First-principles data

- rhombohedral TlScTe2 [R-3m, no. 166]: r2SCAN+rVV10 rms displacement along one axis at 0 K (Tl) 0.045 Å, rms displacement along one axis at 0 K (Sc) 0.051 Å, rms displacement along one axis at 0 K (Te) 0.040 Å
- monoclinic Sc2GeO5 [C2/c, no. 15]: r2SCAN rms displacement along one axis at 0 K (Sc) 0.040 Å, rms displacement along one axis at 0 K (Ge) 0.034 Å, rms displacement along one axis at 0 K (O) 0.055 Å
- tetragonal KAuSe2 [P4/mbm, no. 127]: r2SCAN+rVV10 rms displacement along one axis at 0 K (K) 0.066 Å, rms displacement along one axis at 0 K (Au) 0.036 Å, rms displacement along one axis at 0 K (Se) 0.045 Å
- sillenite-type Bi12GeO20: r2SCAN rms displacement along one axis at 0 K (Bi) 0.033 Å, rms displacement along one axis at 0 K (Ge) 0.038 Å, rms displacement along one axis at 0 K (O) 0.063 Å